{"compound": "CsNiF3", "space_group": "Pm-3m", "method": "DFT (r2SCAN)", "total magnetic moment per atom [μB/atom]": 0.0, "lab value": "CsNiF3 (phase not stated): saturation moment per atom = 0.12 μB (4.2 K, not the form ordering near 2.7 K)"}
{"compound": "Fe6GaIn", "space_group": "P4/mmm", "method": "r²SCAN+SOC", "total magnetic moment per atom [μB/atom]": 1.9}
{"compound": "TiFeO3", "space_group": "Pm-3m", "method": "DFT-PBEsol", "remark": "doubtful", "total magnetic moment per atom [μB/atom]": 0.2}
{"compound": "H4CrNBr3", "space_group": "P63", "method": "hybrid DFT (HSE06)", "total magnetic moment per atom [μB/atom]": 0.4}
{"compound": "LiMgFeO3", "space_group": "Imm2", "system": "under uniaxial strain of +1.5% in the [001] direction, other dimensions fixed", "method": "DFT-PBEsol", "remark": "doubtful: it relaxed to a cell whose proportions differ from the given one's by over 8%", "total magnetic moment per atom [μB/atom]": 0.0}
{"compound": "Fe3Pt12Al", "space_group": "P4/mmm", "system": "+1.5% biaxial strain parallel to (001)", "method": "HISS", "total magnetic moment per atom [μB/atom]": 0.5}
{"compound": "TiFe2Zn", "space_group": "P4/mmm", "method": "hybrid DFT (HSE06)", "remark": "doubtful", "total magnetic moment per atom [μB/atom]": 0.8}
{"compound": "Ni2MnSb", "space_group": "P42/mmc", "method": "DFT-PBEsol", "total magnetic moment per atom [μB/atom]": 1.1, "lab value": "Ni2MnSb (L2_1, Fm-3m): saturation moment per atom = 0.88 μB"}
{"compound": "rhombohedral BiFeO3", "space_group": "R3c", "system": "-2% biaxial strain parallel to (11-20)", "method": "DFT (r2SCAN)", "total magnetic moment per atom [μB/atom]": 0.0, "lab value": "BiFeO3 (perovskite): saturation moment per atom = 0.01 μB (in a saturating field, 5 K, weak ferromagnetism of canted antiferromagnet, epitaxial film, SQUID magnetometry)"}
{"compound": "Mg4TiAg5", "space_group": "P4/mmm", "method": "r²SCAN+SOC", "total magnetic moment per atom [μB/atom]": 0.1}
{"compound": "LaY2Fe9", "space_group": "R-3m", "method": "SOGGA", "total magnetic moment per atom [μB/atom]": 1.3}
{"compound": "Ni3Ir2PtCu9", "space_group": "Cm", "method": "hybrid DFT (HSE06)", "total magnetic moment per atom [μB/atom]": 0.2}